According to r2SCAN+rVV10, a Pbcn-phase HfO<sub>2</sub> supercell with substitutional doping of 12.5 La per 100 cations and 6.25 F per 100 anions (cell and ions relaxed to zero stress, single Hf<sub>28</sub>La<sub>4</sub>O<sub>60</sub>F<sub>4</sub> SQS cell) has an effective coordination number of F of 2.9 and a mean bond length of F of 2.273 Å.
According to r2SCAN+rVV10, antipolar o-ZrO<sub>2</sub> (Pbca) doped with 12.5 cat.% Y and with F on 6.25% of the anion sites (cell and ions relaxed to zero stress, single Zr<sub>28</sub>Y<sub>4</sub>O<sub>60</sub>F<sub>4</sub> SQS cell) has an effective coordination number of F of 2.9 and a mean bond length of F of 2.251 Å.